formula, system, theory, remark, result
amorphous indium zinc oxide with an atomic In:Zn ratio of 1:2, "O atom (bonded to 1 In and 3 Zn; 3.37 Å from the defect) at an O vacancy holding two H (charge +2; as one H on metal and a hydroxyl; the missing O was bonded to 2 In and 2 Zn; nearest metals In at 2.1 Å, Zn at 2.1 Å, Zn at 2.4 Å, In at 2.8 Å and Zn at 3.0 Å)", LAK on r²SCAN geometries, such values missed their lab check; a learned potential made the glass, quadrupole coupling C_Q of ¹⁷O 3.07 MHz
Ga2O3 (amorphous), "O atom (bonded to 3 Ga; 2.84 Å from the defect) at an O vacancy with one H 2.4 Å away (charge -1; as H on metal; the missing O was bonded to 4 Ga; the metals nearest to the vacant site are Ga at 1.2 Å, Ga at 1.5 Å, Ga at 3.2 Å, Ga at 3.4 Å and Ga at 3.4 Å)", HSE06 on r²SCAN geometries, such values missed their lab check; a learned potential made the glass; metals trap two of the electrons, quadrupole coupling C_Q of ¹⁷O 5.79 MHz
amorphous Ga-Zn oxide (Ga:Zn = 5:1), "O atom (bonded to 3 Ga; 1.81 Å from the defect) at an O vacancy (charge +2; the missing O was bonded to 3 Ga; nearest metals Ga at 2.2 Å, Ga at 2.4 Å, Ga at 2.5 Å, Ga at 2.5 Å and Ga at 2.8 Å)", r²SCAN, such values missed their lab check; a learned potential made the glass; includes a lasting rearrangement of the glass, quadrupole coupling C_Q of ¹⁷O 3.18 MHz; field-gradient asymmetry η 0.62
amorphous In-Ga-Zn-O (In:Ga:Zn = 4:1:1), "O atom (bonded to 3 In and 1 Zn; 2.95 Å from the defect) at interstitial H (charge +1; as a hydroxyl; nearest metals In at 2.5 Å, In at 2.6 Å, In at 2.6 Å, In at 2.7 Å and Ga at 2.8 Å)", r²SCAN, such values missed their lab check; a learned potential made the glass, quadrupole coupling C_Q of ¹⁷O -0.47 MHz; field-gradient asymmetry η 0.55
amorphous indium gallium oxide with an atomic In:Ga ratio of 2:1, "O atom (of a hydroxyl; neighbours In at 2.20 Å (which has 6 O), In at 2.20 Å (7 O), In at 2.48 Å (6 O); H at 0.989 Å; 0.99 Å from the defect) at interstitial H (charge +1; as a hydroxyl; nearest metals In at 2.5 Å, In at 2.6 Å, Ga at 2.6 Å, In at 3.0 Å and In at 3.3 Å)", LAK on r²SCAN geometries, such values missed their lab check; a learned potential made the glass, quadrupole coupling C_Q of ¹⁷O -5.39 MHz; field-gradient asymmetry η 0.46
amorphous In-Ga-Zn-O (In:Ga:Zn = 10:1:1), "O atom (bonded to 3 In and 1 Zn at 1.95 to 2.56 Å), quenched structure 7, no defects", LAK on r²SCAN geometries, such values missed their lab check; a learned potential made the glass, quadrupole coupling C_Q of ¹⁷O 2.01 MHz
amorphous Ga-Zn oxide (Ga:Zn = 1:2), "O atom (bonded to 1 Ga and 3 Zn; 3.28 Å from the defect) at an O vacancy (charge +2; the missing O was bonded to 1 Ga and 2 Zn; nearest metals Zn at 1.8 Å, Ga at 1.9 Å, Zn at 2.2 Å, Ga at 3.1 Å and Zn at 3.4 Å)", HSE06 on r²SCAN geometries, such values missed their lab check; a learned potential made the glass; includes a lasting rearrangement of the glass, quadrupole coupling C_Q of ¹⁷O 1.50 MHz
InGaZnO4 quenched into the amorphous state at 270 K ps⁻¹, "O atom (bonded to 1 In, 1 Ga and 1 Zn; 3.60 Å from the defect) at interstitial H (charge +1; as a hydroxyl; nearest metals Zn at 2.6 Å, In at 2.6 Å, In at 2.7 Å, Zn at 2.9 Å and Ga at 3.2 Å)", r²SCAN, such values missed their lab check; a learned potential made the glass; includes a lasting rearrangement of the glass, quadrupole coupling C_Q of ¹⁷O 5.25 MHz; field-gradient asymmetry η 0.20
amorphous indium gallium oxide with an atomic In:Ga ratio of 1:5, "O atom (bonded to 3 Ga; 3.39 Å from the defect) at interstitial H (charge +1; as a hydroxyl; nearest metals Ga at 2.4 Å, Ga at 2.5 Å, Ga at 2.6 Å, Ga at 2.8 Å and Ga at 3.1 Å)", LAK on r²SCAN geometries, such values missed their lab check; a learned potential made the glass; includes a lasting rearrangement of the glass, quadrupole coupling C_Q of ¹⁷O 4.40 MHz
amorphous indium gallium oxide with an atomic In:Ga ratio of 1:2, "O atom (bonded to 3 Ga; 2.85 Å from the defect) at an O vacancy holding one H (charge -1; as H on metal; the missing O was bonded to 2 In and 1 Ga; nearest metals In at 1.9 Å, In at 1.9 Å, Ga at 1.9 Å, In at 3.3 Å and Ga at 3.5 Å)", LAK on r²SCAN geometries, "such values missed their lab check; a learned potential made the glass; metals trap two of the electrons, and in HSE06 such forms are almost never as stable as charge +1", quadrupole coupling C_Q of ¹⁷O 4.51 MHz
In2O3 (amorphous), "O atom (bonded to 3 In; 3.37 Å from the defect) at an O vacancy (charge 0; the missing O was bonded to 4 In; nearest metals In at 2.0 Å, In at 2.1 Å, In at 2.3 Å, In at 2.8 Å and In at 3.4 Å)", HSE06 on r²SCAN geometries, such values missed their lab check; a learned potential made the glass; the structure isn't a minimum in HSE06; it may ionize in a larger cell, quadrupole coupling C_Q of ¹⁷O 3.85 MHz
amorphous In-Zn oxide (In:Zn = 1:3), "O atom (bonded to 1 In and 3 Zn at 1.85 to 2.13 Å), defect-free, quenched sample 6", LAK on r²SCAN geometries, such values missed their lab check; a learned potential made the glass, quadrupole coupling C_Q of ¹⁷O 2.69 MHz